First-principles data

We ran r2SCAN+rVV10 on a gain peak (mostly the antisymmetric deformation of CH3 bonded to C) in the infrared difference spectrum (after less before, reacting groups only, field normal to the surface, 20 cm-1 line width) of the step Ru(dmbd)(CO)3 → Ru(dmbd)(CO)2* + CO* (dmbd = 2,3-dimethylbutadiene) on bare (110)-oriented W (1.1 nm² cell) (remark: not checked against measurements; the product may have lower forms) and found that its per-cell gain in infrared absorption intensity, given as that of one equally tall line is 6.4 km/mol.